Calculated properties

[DFT-HSE06] SiO₂-on-silicon system with (110) substrate orientation, Si atom (bonded to 1 O at 1.62 Å and 3 Si at 2.32 to 2.34 Å; bonded to the added O; 3.2 Å into the Si from the interface) at interstitial O (charge 0; 2.0 Å into the Si from the interface) in a stack (remark: one small model of the interface): silicon partial atomic charge (IAO scheme, ground state) = 0.57 e
[DFT-HSE06] HfO2 on Si(001), Si atom (bonded to 1 O at 1.67 Å and 2 Si at 2.36 Å; 0.0 Å from the defect's centre; 0.5 Å into the Si from the interface) at a Si dangling bond (backed by two Si and one O) (charge 0; spin moment 1 μB; 0.5 Å into the Si from the interface) in a stack (remark: one small model of the interface): silicon partial atomic charge (IAO scheme, ground state) = 0.51 e
[DFT-HSE06] SiO₂-covered Si₃N₄, Si atom (bonded to 4 N at 1.79 to 1.88 Å and 1 Si at 2.40 Å; bonded to the added Si; 6.2 Å into the amorphous Si3N4 from the other interface) at interstitial Si (charge 0; 6.6 Å into the amorphous Si3N4 from the interface) in a stack (remark: one small model of the interface; includes a wider rearrangement of the stack; a bond of the stack has broken): silicon partial atomic charge (IAO scheme, ground state) = 1.21 e
[DFT-HSE06] Si₃N₄-on-silicon system with (001) substrate orientation, Si atom (bonded to 3 N at 1.63 to 1.70 Å; 2.6 Å from the defect's centre; 2.8 Å into the amorphous Si3N4 from the other interface) at an N vacancy (charge +1; 4.3 Å into the amorphous Si3N4 from the interface) in a stack (remark: one small model of the interface): silicon partial atomic charge (IAO scheme, ground state) = 1.49 e
[DFT-HSE06] Si₄O₅N₂-on-silicon system with (001) substrate orientation, Si atom (bonded to 1 N at 1.87 Å and 3 Si at 2.42 to 2.45 Å; bonded to the added N; 1.8 Å into the Si from the interface) at a Si dangling bond (backed by three Si, a centre of the Pb family) with N in place of the Si (charge 0; 0.8 Å into the Si from the interface) in a stack (remark: one small model of the interface): silicon partial atomic charge (IAO scheme, ground state) = 0.35 e
[DFT-HSE06] 4H-SiC(11̄00) with an overlayer of SiO₂, Si atom (bonded to 3 O at 1.56 to 1.57 Å and 1 C at 2.00 Å; bonded to the added C; 3.9 Å into the amorphous SiO2 from the interface) at interstitial C (charge +2; 5.2 Å into the amorphous SiO2 from the interface) in a stack (remark: one small model of the interface; atoms move off their sites): silicon partial atomic charge (IAO scheme, ground state) = 1.77 e
[DFT-HSE06] Al₂O₃-on-silicon system with (001) substrate orientation, Si atom (bonded to 4 Si at 2.35 to 2.37 Å; 4.1 Å from the defect's centre; 8.6 Å into the Si from the interface) at interstitial H (charge +1; 7.8 Å into the Si from the interface) in a stack (remark: one small model of the interface): silicon partial atomic charge (IAO scheme, ground state) = 0.01 e
[DFT-HSE06] o-Hf₀.₅Zr₀.₅O₂(100) on a-SiO₂, Si atom (bonded to 1 H at 1.57 Å, 2 O at 1.61 to 1.67 Å and 1 Zr at 2.83 Å; bonded to the added H; 0.2 Å into the amorphous SiO2 from the interface) at an O vacancy with added H (charge -1; 0.3 Å into the amorphous SiO2 from the interface) in a stack (remark: one small model of the interface; the alloy is an ordered stand-in; atoms move off their sites): silicon partial atomic charge (IAO scheme, ground state) = 0.88 e
[DFT-HSE06] SiO₂ on Si₀.₇₅Ge₀.₂₅(110) pseudomorphic to Si, Si atom (bonded to 1 F at 1.61 Å, 2 Si at 2.34 to 2.35 Å and 1 Ge at 2.35 Å; bonded to the added F; 0.9 Å into the Si0.75Ge0.25 from the interface) at a Si dangling bond (backed by two Si and one Ge) with added F (charge 0; 0.3 Å into the Si0.75Ge0.25 from the interface) in a stack (remark: one small model of the interface): silicon partial atomic charge (IAO scheme, ground state) = 0.53 e
[DFT-HSE06] m-HfO₂(001) on a-SiO₂, Si atom (bonded to 4 O at 1.58 to 1.70 Å; 1.8 Å from the defect's centre; 1.1 Å into the amorphous SiO2 from the interface) at an O vacancy (charge +2; 0.6 Å into the amorphous SiO2 from the interface) in a stack (remark: one small model of the interface; atoms move off their sites): silicon partial atomic charge (IAO scheme, ground state) = 1.78 e